Calculated properties

Task: estimate the HSE06 result for Pd on Mg's site in MgO in Fm-3m (charge +1, spin 1/2, about D4h symmetry, nucleus: Mg with 6 O at 2.07 to 2.15 Å, 3.01 Å from the atom with the most spin, mean of 8 alike).
Answer: ²⁵Mg quadrupolar coupling constant C$_Q$ 1.85 MHz, η 0.55 and Voronoi spin population of the atom -0.002 electrons